Si1 Te6 Ti2(010) (C2/m) (slab thickness = 5.4 Å) was studied in PBE, where its mean nearest-neighbour (NN) spacing equals 2.645 angstrom, its geometric slab thickness excluding atomic radii equals 4.848 angstrom and its smallest interatomic separation equals 2.525 angstrom.

Within PBE, the (100) surface of Mg2SnSiN4 (I-4) (7.1 Å film) is found to have a mean nearest-neighbour (NN) spacing of 1.863 angstrom, a geometric slab thickness excluding atomic radii of 6.427 angstrom and a smallest interatomic separation of 1.716 angstrom.

Al2 Nb1 Ru3(010) (Cmmm) (slab thickness = 6.4 Å) was studied in PBEsol, where its mean nearest-neighbour (NN) spacing equals 2.607 angstrom, its geometric slab thickness excluding atomic radii equals 4.275 angstrom and its smallest interatomic separation equals 2.581 angstrom.

A (110) surface slab of Ge1 Si1 W1 (~14 Å thick, outermost Ge replaced by Ti) was studied in PBE, where its mean nearest-neighbour (NN) spacing equals 2.598 angstrom, its distance between the outermost atomic planes equals 12.06 angstrom and its minimum distance d_min from a substitution site to any atom in the rest of the slab equals 2.634 angstrom.